{"formula": "CaO", "sg": "Cmcm", "xc": "HSE06 hybrid DFT", "energy of formation [eV/atom]": -2.9, "lab value": "CaO (lime, Fm-3m): formation enthalpy -635.09 kJ/mol (298 K, calorimetry)"}
{"formula": "NiGe2", "sg": "Fm-3m", "xc": "r2SCAN meta-GGA", "energy of formation [eV/atom]": -0.1}
{"formula": "Li4Pd", "sg": "I4/m", "xc": "r2SCAN meta-GGA", "energy of formation [eV/atom]": -0.2}
{"formula": "LiPdPtSb", "sg": "P4/nmm", "xc": "r2SCAN meta-GGA", "energy of formation [eV/atom]": -0.6}
{"formula": "Mg4GeP4", "sg": "P-43m", "xc": "r2SCAN meta-GGA", "energy of formation [eV/atom]": -0.3}
{"formula": "BaAgP", "sg": "P63/mmc", "xc": "r2SCAN+rVV10", "energy of formation [eV/atom]": -0.9}
{"formula": "LuSe2", "sg": "P21/c", "xc": "vdW-DF-cx", "energy of formation [eV/atom]": -1.5}
{"formula": "LiAgCdSnSe4", "sg": "I-4", "xc": "r2SCAN meta-GGA", "energy of formation [eV/atom]": -0.7}
{"formula": "K2Cu4O3", "sg": "I4/mmm", "xc": "r2SCAN+U", "energy of formation [eV/atom]": -0.9}
{"formula": "Ge2Se3", "sg": "R-3m", "xc": "r2SCAN+rVV10", "energy of formation [eV/atom]": -0.2}
{"formula": "CmVO4", "sg": "I41/a", "xc": "r2SCAN+U", "energy of formation [eV/atom]": -3.1}
{"formula": "NdCoSb2", "sg": "P4/nmm", "xc": "r2SCAN meta-GGA", "energy of formation [eV/atom]": -0.7}